Simulation summary

Sr7Ca2 (space group P-31m) was studied in DFT-r2SCAN, where its density of states at the Fermi energy equals 0.40 per eV per atom.